Computed values

According to SevenNet-l3i5 (machine-learned potential), LiAgBa2F6 (space group No. 225) has a formation energy per atom of -3.00 eV/atom.
At the HSE06+D3(BJ) level, the (010) surface of Bi3SbSeTe5 (space group Cm) (8.6 Å film) shows a calculated minimum direct energy gap of 1.587 eV.
At the r²SCAN level, the (100) ZrPtSi2 surface (space group No. 31) (6.1 Å film) (remark: doubtful: it includes the strain energy of another functional's geometry) shows a surface energy σ of 1.25 J m-2.
At the PBE level, the (010) SrSnS3 surface (space group No. 62) (5.8 Å film) (remark: doubtful: it includes the strain energy of another functional's geometry) shows a surface energy σ of 0.36 J m-2.
According to SevenNet-0 (machine-learned potential), the (11-20) Ga2AlP2As surface (space group No. 156) (4.0 Å film) has a surface energy σ of 0.55 J m-2.
At the PBE0 level, neutral Al on the In site (Al_In) (site 2 of 2) in In2Ga2AlAs5 (space group No. 8) (30-atom cell) shows a calculated largest gap near E_F of 1.281 eV and a calculated E_gap (HOMO-LUMO) of 1.281 eV.
According to r²SCAN, the (11-20) surface of Ga2NP (space group P3m1) (7.0 Å film) has an electron affinity χ of 4.12 eV.
According to r²SCAN, a neutral missing Al atom (v_Al) (site 3 of 3) in GaAl3O6 (space group No. 146) (40-atom cell, from the pure elements) has an E_form of 12.83 eV.
At the PBE level, a (100) surface slab of silicon dioxide (about 13 Å thick) shows a unit-cell edge length a of 2.693 Å, a b lattice parameter of 4.234 Å, an average nearest-neighbor distance ⟨d_NN⟩ of 1.753 Å and a geometric thickness (center to center of the outermost atoms) of 12.36 Å.
At the PBEsol level, the (0001) Pb3Sn surface (space group No. 194) (14.1 Å film) shows a surface energy σ of 0.43 J m-2.
According to SevenNet-l3i5 (machine-learned potential), SnGeSi6O16 (space group No. 12) has a formation energy per atom of -2.30 eV/atom.
At the EAM (force field) level, the (010) CuAl3 surface (space group No. 12) (8.3 Å film) shows a surface energy σ of 1.23 J m-2.